DFT results

Task: estimate the r2SCAN+U+rVV10 result for CoMnO4 (Pmc2_1).
Answer: mean electron mass 1.40 electron masses

Task: estimate the r²SCAN result for Sr5Ru4O15 (P-3c1).
Answer: mean electron mass 6.50 electron masses

Task: estimate the r2SCAN+U result for FrMnFeF6 (Imma).
Answer: mean electron mass 7.50 electron masses

Task: estimate the r2SCAN+rVV10 result for SrSn2Te3 (Immm).
Answer: mean electron mass 0.14 electron masses

Task: estimate the r2SCAN+rVV10 result for Rb2Ag2ZrSeS3 (P1).
Answer: mean electron mass 0.43 electron masses

Q: What does r²SCAN give for Li2SrGeO4 (P3121)?
A: The mean electron mass is 0.54 electron masses.

Task: estimate the r²SCAN result for Rb3Sr2RuO6 (C2/m).
Answer: mean electron mass 8.10 electron masses

Task: estimate the r2SCAN+rVV10 result for K3InNp2S6 (C2/m).
Answer: mean electron mass 0.33 electron masses

Q: What does r²SCAN give for Gd3YV4O16 (C222)?
A: The mean electron mass is 1.20 electron masses.

Q: What does r2SCAN+rVV10 give for PHS2 (Pna2_1)?
A: The mean electron mass is 1.60 electron masses.

Q: What does r²SCAN give for Li2PbCeSe4 (P2/m)?
A: The mean electron mass is 20.00 electron masses.

Task: estimate the r2SCAN+rVV10 result for C4H3CuI2N2 (P212121).
Answer: mean electron mass 4.70 electron masses

Task: estimate the r²SCAN result for LaAsO4 (I4_1/amd).
Answer: mean electron mass 0.63 electron masses

Q: What does r²SCAN give for alpha-Na2PtO3?
A: The mean electron mass is 1.90 electron masses.

Task: estimate the r2SCAN+rVV10 result for Fr2LiAcBr6 (Fm-3m).
Answer: mean electron mass 0.32 electron masses

Task: estimate the r2SCAN+rVV10 result for Ba2CeCdS5 (Cmc21).
Answer: mean electron mass 42.00 electron masses

Q: What does r²SCAN give for NaInP2O7 (P21/c)?
A: The mean electron mass is 0.50 electron masses.

Q: What does r²SCAN give for Sr6Sn2O (P2_1/c)?
A: The mean electron mass is 0.25 electron masses.

Task: estimate the r2SCAN+U result for Li5Mn2CrO8 (C2/m).
Answer: mean electron mass 3.90 electron masses

Task: estimate the r2SCAN+U result for Ag2MnF5 (C2/c).
Answer: mean electron mass 9.00 electron masses

Q: What does r2SCAN+U give for BaFeSi4O10 (P4/nmm)?
A: The mean electron mass is 0.54 electron masses.

Task: estimate the r2SCAN+rVV10 result for CsTlPbBr6 (P312).
Answer: mean electron mass 1.40 electron masses

Task: estimate the r²SCAN result for BaAuScS3 (P21/m).
Answer: mean electron mass 0.61 electron masses

Task: estimate the r2SCAN+rVV10 result for Na3Bi2NpTe6 (C2/m).
Answer: mean electron mass 0.90 electron masses